First-principles data

B2NP in P-4m2, -1.5% biaxial strain in the (110) plane by GFN1-xTB (tight binding) => calculated minimum direct energy gap 3.217 eV